Simulation summary

formula  case  theory  remark  Ē_seg per solute atom from the most stable bulk Ru site, negative if bound [eV]
C-decorated hcp Ru (8 -9 1 5)/(4 -3 -1 -15) 86° asymmetric GB  lowest arrangement found, 7.72 solute atoms per nm²  r2SCAN  not checked against measurements; the solute changed the boundary's structure; a lower structure may exist  -1.38